Computed values

- m-Hf0.5Zr0.5O2 (P21/c), in-plane cell vectors of the polar phase's (111) plane scaled by -2% biaxial strain, own orientation of lowest energy, one special quasi-random Hf16Zr16O64 cell: r2SCAN+rVV10 (remark: the monoclinic phase is strongly distorted) effective coordination number of Hf 6.4, mean bond length of Hf 2.113 Å, effective coordination number of Zr 6.3, mean bond length of Zr 2.123 Å, effective coordination number of O 3.3, mean bond length of O 2.121 Å
- polar orthorhombic (Pca21) HfO2, (101) film at 0% biaxial strain: r2SCAN+rVV10 effective coordination number of Hf 6.8, mean bond length of Hf 2.132 Å, effective coordination number of O 3.4, mean bond length of O 2.131 Å